Calculated properties

According to PBEsol, NaLiPd6 [C2/m, no. 12] has a cell volume per atom of 14.6 Å³ per atom.
According to PBEsol, MnTi2SnO6 [R3, no. 146] (remark: doubtful) has an electron effective mass of 2.41 mₑ.